| Formula | Symmetry | Case | Functional | Result |
|---|---|---|---|---|
| GdNi3 | R-3m | (01-12) surface | r²SCAN | work function 3.6 eV |
| Nd2GeI2 | P-3m1 | - | r2SCAN+rVV10 | r2SCAN phonon thermal conductivity in the a direction at 300 K from Boltzmann transport theory 6.73 W m-1 K-1; BTE-calculated b-direction phonon thermal conductivity κph at 300 K in r2SCAN 6.73 W m-1 K-1; c-axis phonon thermal conductivity κph at T = 300 K (Boltzmann transport equation, r²SCAN meta-GGA) 0.88 W m-1 K-1; κ-weighted median phonon MFP (r2SCAN, BTE, 300 K) 39.2 nm; Tr(κL)/3 of the isotopically pure material at 300 K (BTE, r2SCAN functional) 4.85 W m-1 K-1; r2SCAN BTE 4ph share of heat-carrying phonon scattering at T = 300 K 9.9 % |
| ZrVSi | P4/nmm | - | r²SCAN | E_form -0.8 eV per atom |
| RbSmS2 | R-3m | - | r2SCAN+rVV10 | mass density 4.42 g/cm^3; energy above the convex hull of competing phases -173 meV/atom |
| Ra2Y2O5 | Pbam | - | Boltzmann equation in r2SCAN | ratio of coherence conductivity κc to total lattice thermal conductivity κL at 300 K (BTE with the r2SCAN functional) 15.37 %; ratio of largest to smallest principal lattice thermal conductivity at 300 K from the phonon Boltzmann equation at the r²SCAN level 1.16; lattice thermal conductivity along the least conductive direction at 300 K (BTE, r2SCAN) 2.07 W m-1 K-1; average relative linewidth ⟨Γ/ω⟩ at 300 K from the r2SCAN phonon Boltzmann equation 4.07 %; avg. lattice thermal conductivity (LTC) at 300 K with the r2SCAN meta-GGA 2.18 W m-1 K-1 |
| Ti5Ir3 | P4/mmm | - | r²SCAN | net spin moment 0.0 Bohr magnetons per atom |
| Na2GeSe3 | P2_1/c | - | derived from AMSET without the carriers' screening of phonons (r2SCAN's bands fitted to HSE06's, with spin-orbit coupling), and from the phonons' Boltzmann equation (r2SCAN) | dimensionless figure of merit at 600 K, optimized over hole concentration, with the phonon thermal conductivity scaled from 300 K 0.193 |
| In2Ga4O9 | P-3c1 | - | HSE | atomic volume 11 A^3/atom |